{"compound": "otherwise H-covered Si(001)-2×1", "system": "reaction SiH2Br2(g) → SiH2Br* + Br* (dissociative adsorption) at the two atoms of one dimer (bare Si and bare Si), 2.36 nm² cell", "method": "r2SCAN+rVV10", "length of the new Si-Si bond in the product [Å]": 2.33, "new Br-Si bond length in the product [Å]": 2.25}